Simulation summary

the study of doping limits (r2SCAN, against HSE06's band edges) gives ilmenite-type zinc metagermanate (R-3) a p-type doping limit above the VBM of 1.81 eV. the study of doping limits (r2SCAN, against HSE06's band edges) gives antifluorite Mg2Ge (Fm-3m) a p-type doping limit above the VBM of -0.57 eV and an n-type doping limit below the conduction band minimum of -0.572 eV. the study of doping limits (r2SCAN, against HSE06's band edges) predicts that In2CdGeN4 (Pmn2_1) has a p-type doping limit above the VBM of 2.20 eV, an n-type doping limit below the conduction band minimum of -1.68 eV and a doping limit (lesser of n-type and p-type) of -1.68 eV. the study of doping limits (r2SCAN+rVV10, against HSE06's band edges) predicts that CuMg2GaS4 (Pmn21) has a p-type doping limit above the VBM of 0.73 eV and an n-type doping limit below the conduction band minimum of 0.96 eV. the study of doping limits (r2SCAN+rVV10, against HSE06's band edges) gives Sn2BaP2 (P4_2mc) a p-type doping limit above the VBM of 0.70 eV. the study of doping limits (r2SCAN, against HSE06's band edges) predicts that K2SrTa2O7 (I4/mmm) has a p-type doping limit above the VBM of 1.31 eV. the study of doping limits (r2SCAN, against HSE06's band edges) gives calcium stannate (Pnma) a p-type doping limit above the VBM of 1.48 eV and an n-type doping limit below the conduction band minimum of -0.32 eV. the study of doping limits (r2SCAN, against HSE06's band edges) predicts that barium azide (P2_1/m) has a p-type doping limit above the VBM of 2.86 eV. the study of doping limits (r2SCAN+rVV10, against HSE06's band edges) gives Ta2LaSrO3N3 (Pc) a p-type doping limit above the VBM of 1.58 eV and an n-type doping limit below the conduction band minimum of -0.01 eV. the study of doping limits (r2SCAN, against HSE06's band edges) gives wurtzite-stannite copper cadmium germanium sulfide a p-type doping limit above the VBM of 0.17 eV and an n-type doping limit below the conduction band minimum of 0.61 eV. the study of doping limits (r2SCAN+rVV10, against HSE06's band edges) gives SnTiO4 (P-42_1m) a p-type doping limit above the VBM of 1.27 eV and an n-type doping limit below the conduction band minimum of -0.20 eV. the study of doping limits (r2SCAN, against HSE06's band edges) gives GaInAg2Se4 (I-4) a p-type doping limit above the VBM of -0.02 eV and an n-type doping limit below the conduction band minimum of -0.034 eV. the study of doping limits (r2SCAN, against HSE06's band edges) predicts that Zn2CdMg2S5 (Cmc2_1) has a p-type doping limit above the VBM of 0.16 eV, an n-type doping limit below the conduction band minimum of 0.06 eV and a larger of the n-type and p-type doping limits of 0.16 eV. the study of doping limits (r2SCAN, against HSE06's band edges) gives Al2InN3 (P6_3mc) a p-type doping limit above the VBM of 1.26 eV, an n-type doping limit below the conduction band minimum of -0.93 eV and a larger of the n-type and p-type doping limits of 1.26 eV. the study of doping limits (r2SCAN, against HSE06's band edges) predicts that rhombohedral lanthanum aluminate (R-3c) has a p-type doping limit above the VBM of 0.91 eV and an n-type doping limit below the conduction band minimum of 0.11 eV. the study of doping limits (r2SCAN, against HSE06's band edges) gives ditellurium pentoxide (P2_1) a p-type doping limit above the VBM of 0.98 eV. the study of doping limits (r2SCAN, against HSE06's band edges) gives Ti2HfO6 (Pbcn) a p-type doping limit above the VBM of 1.64 eV and an n-type doping limit below the conduction band minimum of 0.12 eV. the study of doping limits (r2SCAN, against HSE06's band edges) predicts that Zn2CdMgTe4 (I-4) has a p-type doping limit above the VBM of -0.17 eV, an n-type doping limit below the conduction band minimum of 0.16 eV and a doping limit (lesser of n-type and p-type) of -0.17 eV. the study of doping limits (r2SCAN, against HSE06's band edges) gives orthorhombic zinc tantalate a p-type doping limit above the VBM of 2.06 eV and an n-type doping limit below the conduction band minimum of 0.81 eV. the study of doping limits (r2SCAN, against HSE06's band edges) predicts that Zr3SiO8 (I-42m) has a p-type doping limit above the VBM of 1.41 eV. the study of doping limits (r2SCAN, against HSE06's band edges) predicts that barium zincate (P3_121) has a p-type doping limit above the VBM of 0.46 eV. the study of doping limits (r2SCAN, against HSE06's band edges) gives Al4SiC4 (Pnma) a p-type doping limit above the VBM of 1.11 eV and an n-type doping limit below the conduction band minimum of 0.48 eV. the study of doping limits (r2SCAN, against HSE06's band edges) predicts that ScBiO4 (P2/c) has a p-type doping limit above the VBM of 1.63 eV and an n-type doping limit below the conduction band minimum of 0.03 eV. the study of doping limits (r2SCAN+rVV10, against HSE06's band edges) gives chalcopyrite copper aluminum diselenide a p-type doping limit above the VBM of -0.33 eV and an n-type doping limit below the conduction band minimum of 1.23 eV. the study of doping limits (r2SCAN, against HSE06's band edges) predicts that ZnBa3O4 (Pnma) has a p-type doping limit above the VBM of 0.64 eV and an n-type doping limit below the conduction band minimum of 1.83 eV. the study of doping limits (r2SCAN+rVV10, against HSE06's band edges) gives ZnCuAgSiTe4 (I-4) a p-type doping limit above the VBM of -0.01 eV and an n-type doping limit below the conduction band minimum of 1.249 eV. the study of doping limits (r2SCAN, against HSE06's band edges) gives Ba2MgMoO6 (Fm-3m) a p-type doping limit above the VBM of 1.14 eV and an n-type doping limit below the conduction band minimum of -0.733 eV. the study of doping limits (r2SCAN+rVV10, against HSE06's band edges) gives AlZnON (Pca2_1) a p-type doping limit above the VBM of 1.97 eV. the study of doping limits (r2SCAN, against HSE06's band edges) gives Zn3CdO4 (I-42m) a p-type doping limit above the VBM of 0.16 eV and an n-type doping limit below the conduction band minimum of -1.89 eV. the study of doping limits (r2SCAN+rVV10, against HSE06's band edges) predicts that InSe (Pnnm) has a p-type doping limit above the VBM of -0.16 eV, an n-type doping limit below the conduction band minimum of -0.48 eV and a doping limit (lesser of n-type and p-type) of -0.48 eV. the study of doping limits (r2SCAN, against HSE06's band edges) predicts that Zn2BaAs2 (P-3m1) has a p-type doping limit above the VBM of -0.72 eV, an n-type doping limit below the conduction band minimum of -0.18 eV and a doping limit (lesser of n-type and p-type) of -0.72 eV. the study of doping limits (r2SCAN+rVV10, against HSE06's band edges) gives Sc2GeSe4 (Fd-3m) a p-type doping limit above the VBM of -0.35 eV.